First-principles data

Q: What does HSEsol give for diamond-cubic Ge (Fd-3m) (remark: doubtful: the result may owe much to the strain of another method's geometry)?
A: The calculated minimum direct band gap is 0.231 eV.

Q: What does PBE0 give for tetragonal double perovskite GaSr2SbO6?
A: The calculated minimum direct band gap is 3.958 eV.

Task: estimate the DFT-PBE result for the (100) surface plane of HfO2 (P42/nmc, No. 137) (7.1 Å film).
Answer: calculated minimum direct band gap 3.990 eV
Measurements on bulk HfO2 (phase not stated) find a smallest direct gap of 5.9 eV.

Q: What does HSE06@PBE give for the (010) surface plane of ordered Hf0.5Zr0.5O2 (Pc, No. 7) (15.7 Å film)?
A: The calculated minimum direct band gap is 5.654 eV.